optB88-vdW run on (11-20)-oriented hexagonal LaSr surface [P-6m2], 15.4 Å thick film finished: density of states within about 0.2 eV of the Fermi energy = 1.706 states/eV per atom
r2SCAN meta-GGA run on (001)-oriented silicon-II surface, 9.8 Å thick film (remark: doubtful) finished: density of states within about 0.2 eV of the Fermi energy = 0.350 states/eV per atom
RPBE run on InAl3 [P63/mmc], (0001) surface, 5.1 Å film (remark: doubtful) finished: density of states within about 0.2 eV of the Fermi energy = 0.506 states/eV per atom
r2SCAN meta-GGA run on In3AsSb2 [P-3m1], (11-20) surface, 4.1 Å film (remark: doubtful) finished: density of states within about 0.2 eV of the Fermi energy = 0.069 states/eV per atom
DFT (PBEsol) run on Ni2Y2Ge, (100)-cut slab, film thickness ~8 Å, plane indexed on the ordered lattice finished: density of states within about 0.2 eV of the Fermi energy = 0.723 states/eV per atom
PBE+D3(BJ) run on TiSSe [P63mc], sheet, 5 layers (remark: doubtful: the k-mesh, or the interpolation on it, may be too coarse) finished: density of states within about 0.2 eV of the Fermi energy = 0.263 states/eV per atom
DFT (PBE) run on NaFeAs [P4/nmm], (100) surface, 5.9 Å film finished: density of states within about 0.2 eV of the Fermi energy = 0.816 states/eV per atom, spin polarisation near the Fermi level = -9.21 %, largest local spin magnetic moment μ_spin = 1.948 μ_B
DFT-LDA run on Pt3SSe5 [Cm] finished: density of states within about 0.2 eV of the Fermi energy = 0.226 states/eV per atom
PW91 run on (111)-oriented AuCu3-type lanthanum tristannide surface, 10.9 Å thick film (remark: doubtful) finished: density of states within about 0.2 eV of the Fermi energy = 0.687 states/eV per atom
r2SCAN meta-GGA run on (11-20)-oriented δ-tungsten mononitride surface, 10.0 Å thick film finished: density of states within about 0.2 eV of the Fermi energy = 0.395 states/eV per atom
DFT (PBEsol) run on WMoC [P3m1], (11-20) surface, 7.6 Å film finished: density of states within about 0.2 eV of the Fermi energy = 0.720 states/eV per atom
DFT (PBEsol) run on tetragonal Al4ZnNi [I422] finished: density of states within about 0.2 eV of the Fermi energy = 0.353 states/eV per atom
DFT (PBEsol) run on MoPt2-type VPt2 [Immm], (001) surface, 16.9 Å film finished: density of states within about 0.2 eV of the Fermi energy = 1.046 states/eV per atom
r2SCAN meta-GGA run on (110)-oriented tetragonal AlCu2Ti surface [P4mm], 8.3 Å thick film finished: density of states within about 0.2 eV of the Fermi energy = 0.821 states/eV per atom
rev-vdW-DF2 run on orthorhombic NbTiSi4 [F222] finished: density of states within about 0.2 eV of the Fermi energy = 0.262 states/eV per atom
DFT (PBE) run on Pb2CGe [P63mc], (10-10) surface, 7.1 Å film finished: density of states within about 0.2 eV of the Fermi energy = 0.502 states/eV per atom
DFT (PBEsol) run on (010)-oriented orthorhombic CoVSi surface [Pnma], 3.5 Å thick film (remark: doubtful) finished: density of states within about 0.2 eV of the Fermi energy = 0.824 states/eV per atom
WC run on HfZr2N3 [I4/mmm], (001) surface, 20.6 Å film finished: density of states within about 0.2 eV of the Fermi energy = 0.342 states/eV per atom
r2SCAN meta-GGA run on YCuAs2 [P4/nmm], (100) surface, 7.7 Å film finished: density of states within about 0.2 eV of the Fermi energy = 0.301 states/eV per atom
DFT (PBEsol) run on copper(II) oxide (CuO), (101)-cut slab, thickness ≈ 8 Å, S substituted for the outermost O finished: density of states within about 0.2 eV of the Fermi energy = 0.432 states/eV per atom, spin polarisation near the Fermi level = 5.96 %, largest local spin magnetic moment μ_spin = 0.311 μ_B
DFT (PBEsol) run on AuHf2, (001)-cut slab, thickness ≈ 12 Å, Zr substituted for the outermost Hf finished: density of states within about 0.2 eV of the Fermi energy = 1.133 states/eV per atom
AM05 run on (111)-oriented cubic Al2Pd surface [Fm-3m], 13.7 Å thick film finished: density of states within about 0.2 eV of the Fermi energy = 0.403 states/eV per atom
SCAN run on hexagonal silicon carbide (SiC) [P63/mmc], (10-10) face, 12.4 Å thick film finished: density of states within about 0.2 eV of the Fermi energy = 0.340 states/eV per atom
DFT (PBEsol) run on (10-10)-oriented dhcp potassium metal surface, 16.3 Å thick film finished: density of states within about 0.2 eV of the Fermi energy = 0.813 states/eV per atom
DFT (PBEsol) run on L10 NiFe [P4/mmm], (110) surface, 7.0 Å film finished: density of states within about 0.2 eV of the Fermi energy = 1.082 states/eV per atom, spin polarisation near the Fermi level = -65.93 %, largest local spin magnetic moment μ_spin = 2.919 μ_B
DFT (PBEsol) run on (010)-oriented orthorhombic Al3CoRhRu surface [Amm2], 6.2 Å thick film finished: density of states within about 0.2 eV of the Fermi energy = 0.797 states/eV per atom
PW91 run on antimony (Sb), (0001)-cut slab, thickness ≈ 7 Å, Sn substituted for the outermost Sb finished: density of states within about 0.2 eV of the Fermi energy = 0.783 states/eV per atom
r2SCAN meta-GGA run on (10-10)-oriented rhombohedral CrTiC2 surface [R-3m], 4.3 Å thick film (remark: doubtful) finished: density of states within about 0.2 eV of the Fermi energy = 0.644 states/eV per atom
WC run on (10-10)-oriented trigonal HfTi2CN2 surface [P-3m1], 10.6 Å thick film finished: density of states within about 0.2 eV of the Fermi energy = 0.352 states/eV per atom
DFT (PBE) run on (11-20)-oriented rhombohedral NbTiCN surface [R3m], 4.6 Å thick film finished: density of states within about 0.2 eV of the Fermi energy = 0.491 states/eV per atom
DFT-LDA run on (001)-oriented C54 titanium disilicide surface [Fddd], 8.5 Å thick film finished: density of states within about 0.2 eV of the Fermi energy = 0.734 states/eV per atom
DFT (PBE) run on fluorite-type CoSi2 [Fm-3m] finished: density of states within about 0.2 eV of the Fermi energy = 0.337 states/eV per atom, avg. Fermi velocity vF = 7.596 10⁵ m/s